| formula | symmetry | system | theory | remark | trapping energy [eV] |
|---|---|---|---|---|---|
| C3Mg2 | C2/m | small electron polaron | r2SCAN | no self-trapped carrier was found | 0.00 |
| Ca2CuP3Zn2 | P63/mmc | small electron polaron | r2SCAN | no self-trapped carrier was found | 0.00 |